compound & symmetry & system & method & EA [eV] \\
\hline
GaN2Sc(11-20) slab & P3m1 & 8.4 Å film & PBEsol & 2.54 \\
copper aluminum ditelluride(110) slab & I-42d & 8.6 Å film & PBE & 4.03 \\